First-principles data

With r²SCAN, we obtain for tetragonal Cu1 Fe1 Ir6 (P4/mmm) a theoretical band gap of 0.0 eV.
Calculations on rhombohedral In1 La1 Pd2 (R-3m) with LDA yield a theoretical band gap of 0.0 eV.
Calculations on rock-salt tantalum carbide (+1.6% axial strain along [110] at fixed cross-section) with GGA-PBEsol yield a theoretical band gap of 0.0 eV.
Calculations on Cu3Au-type ScIr3 (pressure: 2 GPa) with HISS+SOC yield a theoretical band gap of 0.0 eV.